{"formula": "BCl3 adsorbed on fluorinated bixbyite Y2O3(111), with 9.3 F per nm²", "case": "coverage 0.52 per nm², intact", "xc": "r2SCAN+rVV10", "remark": "one of several forms of this termination", "shortest adsorbate–surface Cl–Y distance [Å]": 2.81, "shortest adsorbate–surface B–O distance [Å]": 1.40, "largest-magnitude change in B-Cl bond length on adsorption (signed) [Å]": 0.204}